Calculated properties

Calculations on Hf$_{3}$Rh$_{2}$Si$_{3}$ (Cmcm) with r2SCAN yield an imaginary part of the interband dielectric function at 3 eV of 14 and an imaginary part of the interband dielectric function at 5 eV of 10.

With r2SCAN, we obtain for BaMgGa$_{4}$ (P6/mmm) an imaginary part of the interband dielectric function at 3 eV of 11 and an imaginary part of the interband dielectric function at 5 eV of 5.8.

With r2SCAN, we obtain for La$_{6}$AuIn (I4/mmm) an imaginary part of the interband dielectric function at 3 eV of 8.3 and an imaginary part of the interband dielectric function at 5 eV of 4.7.

With r2SCAN, we obtain for HfZr$_{3}$N$_{4}$ (R-3m) an imaginary part of the interband dielectric function at 0.5 eV of 30, an imaginary part of the interband dielectric function at 0.75 eV of 7.7, an imaginary part of the interband dielectric function at 1 eV of 3.3, an imaginary part of the interband dielectric function at 1.25 eV of 1.8, an imaginary part of the interband dielectric function at 1.5 eV of 1.0 and an imaginary part of the interband dielectric function at 2 eV of 0.60.